{"formula": "Zr2CuSi2(101)", "sg": "C2/m", "xc": "DFT-r2SCAN", "electron work function [eV]": 4.0}
{"formula": "SmCuIn2(010)", "sg": "Cmcm", "xc": "DFT-r2SCAN", "electron work function [eV]": 4.2}
{"formula": "ScTiN2(100)", "sg": "I4_1/amd", "xc": "DFT-r2SCAN", "electron work function [eV]": 2.4}
{"formula": "ordered Ta0.5Nb0.5(111)", "sg": "Cmmm", "xc": "DFT-r2SCAN", "electron work function [eV]": 4.7}
{"formula": "Hf2Ta2C3", "sg": "R-3m", "case": "(10-17) surface", "xc": "DFT-r2SCAN", "electron work function [eV]": 4.0}
{"formula": "BaSr2Ag4", "sg": "Immm", "case": "(107) surface", "xc": "DFT-r2SCAN", "electron work function [eV]": 2.7}
{"formula": "ScRhSi2(011)", "sg": "Pnma", "xc": "DFT-r2SCAN", "electron work function [eV]": 3.3}
{"formula": "CaPdGe2", "sg": "Cmcm", "case": "(110) surface", "xc": "DFT-r2SCAN", "electron work function [eV]": 3.3}
{"formula": "B2 ScPt(221)", "xc": "DFT-PBEsol", "electron work function [eV]": 3.4}
{"formula": "Co3Ga7(100)", "sg": "Im-3m", "xc": "DFT-r2SCAN", "electron work function [eV]": 4.2}
{"formula": "TaB", "sg": "Cmcm", "case": "(111) surface", "xc": "DFT-r2SCAN", "electron work function [eV]": 4.3, "experiment": "TaB (Cmcm): work function = 2.89 eV"}
{"formula": "Fe2TiIn(331)", "sg": "Fm-3m", "xc": "DFT-r2SCAN", "electron work function [eV]": 4.1}
{"formula": "HoAlGe(130)", "sg": "Cmcm", "xc": "r²SCAN+rVV10", "electron work function [eV]": 4.1}
{"formula": "MnCo2Al4(312)", "sg": "P4/mmm", "xc": "DFT-r2SCAN", "electron work function [eV]": 4.3}
{"formula": "SrPdPb", "sg": "Pnma", "case": "(100) surface", "xc": "DFT-r2SCAN", "electron work function [eV]": 2.5}
{"formula": "MgRu2P(130)", "sg": "Cmcm", "xc": "DFT-r2SCAN", "electron work function [eV]": 4.6}
{"formula": "La2CuSb4", "sg": "P-4m2", "case": "(110) surface", "xc": "r²SCAN+rVV10", "electron work function [eV]": 4.2}
{"formula": "K2AgAu(010)", "sg": "Cmcm", "xc": "DFT-r2SCAN", "electron work function [eV]": 2.1}
{"formula": "Fe3Zn5(001)", "sg": "P4/mmm", "xc": "DFT-r2SCAN", "electron work function [eV]": 4.1}
{"formula": "Ca3Au2Ge3(130)", "sg": "Cmcm", "xc": "DFT-r2SCAN", "electron work function [eV]": 3.6}
{"formula": "Tb6RhCd5", "sg": "Immm", "case": "(013) surface", "xc": "DFT-r2SCAN", "electron work function [eV]": 3.1}
{"formula": "LiSn2Te3", "sg": "P-3m1", "case": "(10-13) surface", "xc": "r²SCAN+rVV10", "electron work function [eV]": 4.6}
{"formula": "Mn13Fe2(100)", "sg": "P-1", "xc": "DFT-r2SCAN", "electron work function [eV]": 3.9}
{"formula": "Dy3Sc2S7(20-3)", "sg": "C2/m", "xc": "DFT-r2SCAN", "electron work function [eV]": 4.0}
{"formula": "La2InTe(110)", "sg": "P4/mmm", "xc": "r²SCAN+rVV10", "electron work function [eV]": 3.0}
{"formula": "Sr7In3N2", "sg": "Cmmm", "case": "(041) surface", "xc": "DFT-PBEsol", "electron work function [eV]": 2.5}
{"formula": "TbAu2Si2(102)", "sg": "I4/mmm", "xc": "DFT-r2SCAN", "electron work function [eV]": 4.2}
{"formula": "Pb2Se3(01-13)", "sg": "P-3m1", "xc": "r²SCAN+rVV10", "electron work function [eV]": 5.0}
{"formula": "Sc5AsTe5(101)", "sg": "C2/m", "xc": "r²SCAN+rVV10", "electron work function [eV]": 3.9}
{"formula": "rock-salt InAs(110)", "sg": "Fm-3m", "xc": "DFT-r2SCAN", "electron work function [eV]": 4.5, "experiment": "InAs (F-43m): work function = 4.9 eV (single crystal, (110) face, n-type)"}
{"formula": "Sc3N2S", "sg": "P-3m1", "case": "(10-13) surface", "xc": "r²SCAN+rVV10", "electron work function [eV]": 3.0}
{"formula": "SrZnGa(0001)", "sg": "P6_3/mmc", "xc": "DFT-r2SCAN", "electron work function [eV]": 2.1}